Computed values

With DFT-r2SCAN, we obtain for a single Fe impurity in carbon-doped silicon oxide (SiCOH) with 25% CH2 bridging (Fermi level at mid-gap) (remark: not checked against measurements; the glass is a bond-switching model) a charge state with the lowest formation energy of 0.00 e.